First-principles data

We ran r²SCAN+rVV10 with HSE06 band edges on a TiSi2(001) (Fddd) contact on hexagonal Ba4Ta2O9(0001) (remark: this method failed a lab check: a barrier's change between two metals on one substrate) and found that its electron Schottky barrier is 4.65 eV and its hole Schottky barrier is 0.95 eV.